First-principles data

DFT-r2SCAN gives an O atom (bonded to 2 In and 1 Ga; 3.05 Å from the defect) at interstitial H (charge -1; as a hydroxyl; nearest metals In at 2.7 Å, In at 2.8 Å, Ga at 3.2 Å, In at 3.5 Å and Zn at 3.5 Å) in amorphous phase of InGaZnO<sub>4</sub> (270 K/ps quench) (remark: such values missed their lab check; a learned potential made the glass; it may ionize in a larger cell; metals trap two of the electrons, and in HSE06 such forms are almost never as stable as charge +1) a quadrupole coupling C_Q of ¹⁷O of 5.36 MHz and a field-gradient asymmetry η of 0.48.
DFT-r2SCAN predicts that an O atom (bonded to 4 Zn; 3.59 Å from the defect) at an O vacancy holding one H (charge -1; as H on metal; the missing O was bonded to 1 In and 3 Zn; nearest metals In at 1.9 Å, Zn at 1.9 Å, Zn at 2.3 Å, Zn at 2.4 Å and Zn at 3.6 Å) in amorphous In-Zn oxide (In:Zn = 1:2) (remark: such values missed their lab check; a learned potential made the glass; it may ionize in a larger cell; metals trap two of the electrons, and in HSE06 such forms are almost never as stable as charge +1) has a quadrupole coupling C_Q of ¹⁷O of 2.20 MHz and a field-gradient asymmetry η of 0.37.